First-principles data

* In₂Al₂NSb₃ [No. 25]: PET-OMat-S (machine-learned potential) average volume per atom 26.8 Å³/atom
* C₅H₁₃Cl₃N₂Zn [No. 4], pressure: 6 GPa: rVV10 (remark: doubtful) hole effective mass (harmonic mean over directions) 2.694 m0
* WIr₅Pd₂ [No. 69]: MACE-MPA-0 (machine-learned potential) lowest optical-branch frequency at the BZ center (negative for an imaginary mode) 94.49 1/cm
* HfMoSn₂Se₈ [No. 12], under biaxial strain of -2.25% in the (010) plane, other dimensions fixed: DFT-HSE06 maximum local spin moment 1.739 μ_B
* Fe₃Al (triiron aluminide) [No. 225]: HSEsol magnetization M 2.03 μB per atom [experimental value: saturation moment per atom 1.3 μB]
* GaAlS₃ [No. 36]: HSE06+D3 calculated E_gap 3.62 eV
* scheelite-type barium tungstate: TPSSh calculated lowest direct band-gap energy E_dir 5.870 eV
* ordered Hf₀.₅ZrTi₀.₅N [No. 6]: SevenNet-l3i5 (machine-learned potential) B_0 175 GPa